DFT results

| compound | symmetry | case | theory | remark | result |
|---|---|---|---|---|---|
| RuTi | No. 221 | niobium diffusing by the vacancy mechanism, Ru-site substitutional–vacancy pair, vacancy also on the Ru site | DFT (r2SCAN) | not checked against measurements; a structure wasn't relaxed in its final electronic state; an upper bound; activation energies built on it missed their lab check | migration barrier (in all three dimensions) 4.06 eV; top of the highest hop in which the guest moves (above the lowest guest-vacancy pair) 2.35 eV |
| IrSi | No. 62 | rhodium diffusing by the vacancy mechanism, initial Rh substitution on the Si sublattice with an Si vacancy, most stable pair places Rh on an Ir site, setting b < a < c | PBEsol on r2SCAN geometries | not checked against measurements; an upper bound; activation energies built on it missed their lab check | migration barrier (along [010]) 0.93 eV; upper bound on the migration barrier (in all three dimensions) 2.22 eV; top of the highest hop in which the guest moves (above the lowest guest-vacancy pair) 0.37 eV |
| diffusion of the pair of substitutional Cl and a vacancy on Si sites along the (131) twin boundary in C54 TiSi2 | - | with a the shortest axis and c the longest | DFT (PBEsol) | not checked against measurements | migration barrier (along [10-1]) 1.88 eV; migration barrier (in the plane, perpendicular to [10-1]) 2.31 eV; migration barrier in the easiest direction minus the bulk's 0.69 eV; migration barrier in the easiest direction minus the bulk's, plus the segregation energy -0.70 eV |
| Ta4N3 | No. 139 | iridium diffusing interstitially, ordered-vacancy NaCl-type structure | optB86b-vdW on r2SCAN geometries | not checked against measurements | migration barrier (within the (001) plane) 3.33 eV; upper bound on the migration barrier (in all three dimensions) 5.05 eV; solution energy at the highest saddle (against bulk Ir) 8.39 eV |
| AuAl2 | No. 225 | lithium diffusing by the vacancy mechanism, Al-site substitutional–vacancy pair, vacancy also on the Al site | DFT (r2SCAN) | not checked against measurements; activation energies built on it missed their lab check | migration barrier (in all three dimensions) 1.19 eV; top of the highest hop in which the guest moves (above the lowest guest-vacancy pair) 0.54 eV |
| TiSi | No. 62 | silver diffusing by the vacancy mechanism, substituting for Si, with an Si vacancy partner, cell setting b < c < a | DFT (r2SCAN) | not checked against measurements; an upper bound; activation energies built on it missed their lab check | migration barrier (along [100]) 3.05 eV; upper bound on the migration barrier (in all three dimensions) 3.08 eV; top of the highest hop in which the guest moves (above the lowest guest-vacancy pair) 2.51 eV |
| Ru2Al3 | No. 139 | lithium diffusing by the vacancy mechanism, Al-site substitutional–vacancy pair, vacancy also on the Al site | PBEsol on r2SCAN geometries | not checked against measurements; an upper bound; activation energies built on it missed their lab check | migration barrier (within the (001) plane) 0.80 eV; upper bound on the migration barrier (in all three dimensions) 2.66 eV; top of the highest hop in which the guest moves (above the lowest guest-vacancy pair) 0.28 eV |
| TaC | No. 225 | cadmium diffusing interstitially | RPBE on r2SCAN geometries | not checked against measurements | migration barrier (in all three dimensions) 3.05 eV; solution energy at the highest saddle (against bulk Cd) 14.85 eV; energy of the true interstitial above the lowest form, where it takes a host atom's site 1.49 eV; migration barrier as a true interstitial, never resting on a host atom's site 1.56 eV |
| Ni2Si | No. 62 | aluminum diffusing interstitially, lattice parameters b < a < c | optB86b-vdW on r2SCAN geometries | not checked against measurements | migration barrier (along [010]) 1.11 eV; migration barrier (within the (100) plane) 1.31 eV; migration barrier (in all three dimensions) 1.45 eV; solution energy at the highest saddle (against bulk Al) 3.99 eV |
| diffusion of the pair of substitutional Cu and a vacancy on Si sites along the Σ11 (113)[1-10] symmetric tilt grain boundary in fluorite CoSi2 | - | - | RPBE | not checked against measurements; a path might leave an antisite behind; a lower path may exist | migration barrier (along [1-10]) 1.75 eV; migration barrier in the easiest direction minus the bulk's 0.21 eV; migration barrier in the easiest direction minus the bulk's, plus the segregation energy -2.42 eV |
| Zr | No. 194 | vanadium diffusing by the vacancy mechanism, Zr-site substitutional–vacancy pair, vacancy also on the Zr site | RPBE on r2SCAN geometries | not checked against measurements | migration barrier (within the (001) plane) 0.65 eV; upper bound on the migration barrier (in all three dimensions) 0.70 eV; top of the highest hop in which the guest moves (above the lowest guest-vacancy pair) 0.65 eV; solute-vacancy binding energy (positive if they attract) 0.04 eV |
| ScAl | No. 221 | antimony diffusing by the vacancy mechanism, Sc-site substitutional–vacancy pair, vacancy also on the Sc site | DFT (r2SCAN) | not checked against measurements; the whole cell distorts, so it may depend on the cell's size; an upper bound; activation energies built on it missed their lab check | migration barrier (in all three dimensions) 1.50 eV; top of the highest hop in which the guest moves (above the lowest guest-vacancy pair) 1.31 eV |
| Ni2Al3 | No. 164 | osmium diffusing by the vacancy mechanism, Ni-site substitutional–vacancy pair, vacancy also on the Ni site | RPBE on r2SCAN geometries | not checked against measurements; activation energies built on it missed their lab check | migration barrier (within the (001) plane) 2.80 eV; upper bound on the migration barrier (in all three dimensions) 2.87 eV; top of the highest hop in which the guest moves (above the lowest guest-vacancy pair) 2.80 eV |
| TiTaN2 | No. 141 | cadmium diffusing by the vacancy mechanism, ordered alloy, substitutional on the N site, paired with a N vacancy | DFT (r2SCAN) | not checked against measurements; activation energies built on it missed their lab check | migration barrier (along [010]) 2.45 eV; upper bound on the migration barrier (in all three dimensions) 2.53 eV; top of the highest hop in which the guest moves (above the lowest guest-vacancy pair) 1.57 eV |
| WSi2 | No. 139 | yttrium diffusing by the vacancy mechanism, W-site substitutional–vacancy pair, vacancy also on the W site | RPBE on r2SCAN geometries | not checked against measurements; an upper bound; activation energies built on it missed their lab check | migration barrier (within the (001) plane) 5.74 eV; upper bound on the migration barrier (in all three dimensions) 8.91 eV; top of the highest hop in which the guest moves (above the lowest guest-vacancy pair) 5.52 eV |
| diffusion of the interstitial C along the coincidence interface of Si-terminated NiSi2(111) with Ti-terminated TiN(111) | - | domain-matched at 7:12 surface unit cells, 10.9° twist, TiN carrying strains of -2.8% and -2.8% | DFT (PBEsol) | the same calculation in r2SCAN missed its lab check; an idealized interface | migration barrier (along [-101]) 0.88 eV; migration barrier (along [1-21]) 0.88 eV; migration barrier in the easiest direction minus the bulk's 0.38 eV; migration barrier in the easiest direction minus the bulk's, plus the segregation energy -1.86 eV |